First-principles data

[HSE] monoclinic HfZrO4 (hafnium zirconate) [Pc], fluorine–hydrogen complex (F_O–H_i), polar orthorhombic phase, Hf and Zr in alternate (001) planes, charge +1, spin 1/2, on the O site with 1 Hf and 2 Zr at a mean 2.11 Å, about C1 symmetry, nucleus: H with 1 O at 0.97 Å, 1 Zr at 2.44 Å and 1 Hf at 2.47 Å, part of the defect, 4.82 Å from the atom with the most spin (remark: this charge is never the stable one): principal ¹H hyperfine value (smallest in size) = -0.46 MHz, principal ¹H hyperfine value (middle in size) = -0.60 MHz, principal ¹H hyperfine value (largest in size) = 1.11 MHz
[r²SCAN] wurtzite Al0.83Sc0.17N with La on 12.5% of the cation sites, stress-free, one quasi-random Al34Sc8La6N48 cell, uniform polarization reversal through the layered hexagonal structure (remark: the same calculation in r2SCAN+rVV10 missed its lab check; real films switch at far lower fields): intrinsic coercive field from the path's steepest slope (forward) = 26.2 MV/cm, intrinsic coercive field from the path's steepest slope (backward) = 32.1 MV/cm
[r²SCAN+rVV10] a-SiO2 (4.1 OH/nm²), bis(cyclopentadienyl)ruthenium adsorbed on a full inhibitor layer of butylphosphonic acid (bound by BuPO3H2 + OH* → PC4H10O3* + H2O; 3.4 per nm²), in-plane cell area 1.45 nm² (remark: one patch of a glass that a learned potential made; the slab has a lower form): shortest distance from the molecule's H to an inhibitor's O = 2.37 Å, height of the precursor's Ru above the undisturbed layer's top heavy atom = -0.5 Å, net Bader charge of the adsorbed molecule = 0.02 e
[HSE06 ΔSCF on r²SCAN geometries] low-density amorphous structure of InGaZnO4 at 5.53 grams per cubic centimetre, In atom (neighbours O at 2.05, 2.15, 2.17 and 2.21 Å; H at 1.81 Å; nearest metal Zn at 3.20 Å; 1.81 Å from the defect) at an O vacancy holding one H (charge +1; as H on metal; the missing O was bonded to 2 In and 1 Zn; nearest metals In at 1.9 Å, In at 2.0 Å, In at 3.2 Å, Zn at 3.4 Å and In at 3.4 Å) (remark: not checked against measurements; a learned potential made the glass; includes a lasting rearrangement of the glass; without the cell's charged background, about 0.2 eV higher per unit of positive charge): core-level In 3d binding-energy shift (relative to its element's mean in the defect-free film) = -0.11 eV